- gaseous Mo(CH3N(CH3)NH)Cl3: PW6B95-D3(BJ)//ωB97X-D3(BJ) (remark: the singlet is spin-contaminated, so the true gap may be twice this) singlet–triplet gap (E$_{S}$ − E$_{T}$) 32.4 kJ mol⁻¹